DFT results

## non-crystalline In-Ga oxide of metal composition In:Ga = 1:1, O atom (neighbours Ga at 1.80 Å (which has 4 O), In at 2.07 Å (6 O), In at 2.20 Å (4 O); 2.87 Å from the defect) at an O vacancy with one H 2.6 Å away (charge -1; as H on metal; the missing O was bonded to 2 In and 1 Ga; the metals nearest to the vacant site are Ga at 1.6 Å, In at 1.9 Å, In at 2.0 Å, Ga at 3.6 Å and In at 3.7 Å)
HSE06 on r2SCAN geometries results
remark: such values missed their lab check; a learned potential made the glass; metals trap two of the electrons, and in HSE06 such forms are almost never as stable as charge +1
¹⁷O quadrupole coupling C_Q (eQV_zz/h): 5.45 MHz
EFG tensor asymmetry: 0.69

## non-crystalline Ga-Zn oxide of metal composition Ga:Zn = 5:1, O atom (bonded to 2 Ga and 1 Zn at 1.85 to 2.02 Å), defect-free, melt-quenched sample 8
LAK on r2SCAN geometries results
remark: such values missed their lab check; a learned potential made the glass
¹⁷O quadrupole coupling C_Q (eQV_zz/h): 5.37 MHz

## non-crystalline In–Ga–Zn oxide with [In]:[Ga]:[Zn] = 2:1:1, O atom (bonded to 3 In and 1 Ga; 3.07 Å from the defect) at an O vacancy holding one H (charge +1; as H on metal; the missing O was bonded to 3 In; nearest metals In at 1.9 Å, In at 2.1 Å, In at 2.3 Å, In at 3.1 Å and Ga at 3.3 Å)
LAK on r2SCAN geometries results
remark: such values missed their lab check; a learned potential made the glass
¹⁷O quadrupole coupling C_Q (eQV_zz/h): 1.54 MHz

## non-crystalline Ga-Zn oxide of metal composition Ga:Zn = 1:5, O atom (bonded to 1 Ga and 2 Zn; to 1 Ga and 3 Zn without the defect; 3.53 Å from the defect) at an O vacancy (charge 0; the missing O was bonded to 4 Zn; nearest metals Zn at 1.5 Å, Zn at 1.7 Å, Zn at 2.4 Å, Zn at 2.9 Å and Zn at 3.0 Å)
r2SCAN meta-GGA results
remark: such values missed their lab check; a learned potential made the glass; includes a lasting rearrangement of the glass
¹⁷O quadrupole coupling C_Q (eQV_zz/h): 4.71 MHz
EFG tensor asymmetry: 0.53

## non-crystalline In–Ga–Zn oxide with [In]:[Ga]:[Zn] = 3:1:1, O atom (bonded to 3 In and 1 Ga at 2.08 to 2.41 Å), defect-free, melt-quenched sample 7
LAK on r2SCAN geometries results
remark: such values missed their lab check; a learned potential made the glass
¹⁷O quadrupole coupling C_Q (eQV_zz/h): 1.00 MHz

## amorphous In-Ga oxide (In:Ga = 1:5), O atom (bonded to 1 In and 2 Ga; 3.84 Å from the defect) at interstitial H (charge -1; as a hydroxyl; nearest metals Ga at 2.4 Å, Ga at 2.7 Å, In at 2.7 Å, Ga at 2.8 Å and In at 3.2 Å)
LAK on r2SCAN geometries results
remark: such values missed their lab check; a learned potential made the glass; it may ionize in a larger cell; metals trap two of the electrons, and in HSE06 such forms are almost never as stable as charge +1
¹⁷O quadrupole coupling C_Q (eQV_zz/h): 4.25 MHz

## non-crystalline Ga-Zn oxide of metal composition Ga:Zn = 1:2, O atom (bonded to 4 Zn; to 5 Zn without the defect; 3.67 Å from the defect) at interstitial H (charge +1; as a hydroxyl; nearest metals Zn at 2.5 Å, Zn at 2.5 Å, Zn at 2.5 Å, Zn at 2.8 Å and Zn at 2.8 Å)
HSE06 on r2SCAN geometries results
remark: such values missed their lab check; a learned potential made the glass
¹⁷O quadrupole coupling C_Q (eQV_zz/h): 2.84 MHz

## amorphous In-Ga-Zn oxide (In:Ga:Zn = 1:1:4), O atom (bonded to 4 Zn at 1.96 to 2.13 Å), defect-free, quenched sample 5
r2SCAN with semicore states results
remark: such values missed their lab check; a learned potential made the glass
¹⁷O quadrupole coupling C_Q (eQV_zz/h): 3.35 MHz

## a-InGaZnO4 obtained at a quenching rate of 270 K ps⁻¹, O atom (bonded to 2 In and 1 Ga; 1.76 Å from the defect) at interstitial H (charge +1; as a hydroxyl; nearest metals Zn at 2.3 Å, Zn at 2.5 Å, Ga at 2.7 Å, Ga at 3.0 Å and In at 3.0 Å)
LAK on r2SCAN geometries results
remark: such values missed their lab check; a learned potential made the glass
¹⁷O quadrupole coupling C_Q (eQV_zz/h): 3.87 MHz

## non-crystalline In-Zn oxide of metal composition In:Zn = 1:3, O atom (bonded to 1 In and 3 Zn at 1.91 to 2.17 Å), defect-free, melt-quenched sample 7
r2SCAN with semicore states results
remark: such values missed their lab check; a learned potential made the glass
¹⁷O quadrupole coupling C_Q (eQV_zz/h): 1.94 MHz

## amorphous In-Zn oxide (In:Zn = 1:2), O atom (bonded to 1 In and 3 Zn; 3.42 Å from the defect) at an O vacancy holding one H (charge +1; as H on metal; the missing O was bonded to 2 In and 2 Zn; nearest metals Zn at 1.9 Å, In at 2.3 Å, Zn at 2.6 Å, In at 2.7 Å and Zn at 3.1 Å)
LAK on r2SCAN geometries results
remark: such values missed their lab check; a learned potential made the glass
¹⁷O quadrupole coupling C_Q (eQV_zz/h): -1.11 MHz

## non-crystalline In–Ga–Zn oxide with [In]:[Ga]:[Zn] = 1:3:2, O atom (bonded to 1 In, 1 Ga and 2 Zn; 3.79 Å from the defect) at interstitial H (charge +1; as a hydroxyl; nearest metals Ga at 2.4 Å, Ga at 2.5 Å, Ga at 2.5 Å, Zn at 2.6 Å and In at 3.1 Å)
HSE06 on r2SCAN geometries results
remark: such values missed their lab check; a learned potential made the glass
¹⁷O quadrupole coupling C_Q (eQV_zz/h): -1.87 MHz

## non-crystalline Ga-Zn oxide of metal composition Ga:Zn = 2:1, O atom (bonded to 1 Ga and 2 Zn; to 1 Ga and 3 Zn without the defect; 2.90 Å from the defect) at an O vacancy holding two H (charge 0; as two H on metals; the missing O was bonded to 2 Ga and 1 Zn; nearest metals Ga at 1.7 Å, Zn at 1.8 Å, Ga at 2.1 Å, Ga at 3.0 Å and Ga at 3.3 Å)
HSE06 on r2SCAN geometries results
remark: such values missed their lab check; a learned potential made the glass
¹⁷O quadrupole coupling C_Q (eQV_zz/h): 4.46 MHz

## non-crystalline In–Ga–Zn oxide with [In]:[Ga]:[Zn] = 4:1:1, O atom (bonded to 3 In; 2.78 Å from the defect) at an O vacancy holding one H (charge +1; as H on metal; the missing O was bonded to 4 In; nearest metals In at 2.1 Å, In at 2.3 Å, In at 2.5 Å, In at 2.6 Å and Ga at 3.3 Å)
HSE06 on r2SCAN geometries results
remark: such values missed their lab check; a learned potential made the glass
¹⁷O quadrupole coupling C_Q (eQV_zz/h): 5.98 MHz

## amorphous In-Ga oxide (In:Ga = 2:1), O atom (bonded to 2 In and 2 Ga at 1.84 to 2.52 Å), defect-free, quenched sample 8
LAK on r2SCAN geometries results
remark: such values missed their lab check; a learned potential made the glass
¹⁷O quadrupole coupling C_Q (eQV_zz/h): -3.80 MHz

## non-crystalline In–Ga–Zn oxide with [In]:[Ga]:[Zn] = 2:1:2, O atom (neighbours Ga at 1.91 Å (which has 3 O), Ga at 1.98 Å (5 O), Zn at 2.03 Å (4 O), In at 2.29 Å (6 O); 2.97 Å from the defect) at an O vacancy (charge 0; the missing O was bonded to 1 In, 1 Ga and 1 Zn; nearest metals Ga at 1.6 Å, In at 1.6 Å, Zn at 2.0 Å, In at 3.3 Å and Zn at 3.4 Å)
HSE06 on r2SCAN geometries results
remark: such values missed their lab check; a learned potential made the glass
¹⁷O quadrupole coupling C_Q (eQV_zz/h): -1.87 MHz
EFG tensor asymmetry: 0.81